Simulation summary

A zinc-on-iron substitution in tetragonal Fe2Co3 [No. 139] (25% Zn substitution) was studied in PBE, where its lattice parameter along the a axis equals 2.831 Å, its c equals 14.31 Å, its average bond length at the dopant site (8 nearest neighbors) equals 2.488 Å and its relative change in volume per atom equals 0.888 %.